Simulation summary

Compound, Space group, Functional, Result
LiMnP2O7, C2, HSE06, theoretical least direct gap 3.18 eV
HgMnCl6, No. 166, r2SCAN+U+rVV10, theoretical least direct gap 1.02 eV; theoretical band gap with spin-orbit coupling 0.97 eV